HSE06 run on Ag3Ni3O4 in R-3m, rhombohedral (remark: doubtful: the cell isn't fully relaxed) finished: heat of formation = -0.26 eV/atom